First-principles data

Crystal, Symmetry, System, Theory, Remark, Result
cubic fluorite tin dioxide, -, P = 3 GPa, PBE, doubtful, lattice constant a 5.116 Å
full-Heusler VFe2Al, -, biaxially strained by -1% in the (110) plane, WC, -, "energy relative to the unstrained cell 4.535 meV/atom; mean in-plane stress, positive in tension -5.657 GPa"
Hg2ZnS2Se, I-4m2, -, PBEsol, doubtful, elastic constant C44 22.77 GPa; Poisson's ratio (Hill average) 0.372; longitudinal speed of sound in a polycrystal 3.505 km/s; transverse speed of sound in a polycrystal 1.581 km/s; elastic Debye temperature 183.3 K
Tl2MnCoBr6, P-3m1, biaxially strained by +0.75% in the (0001) plane, PBEsol, -, net moment 0.79 μB/atom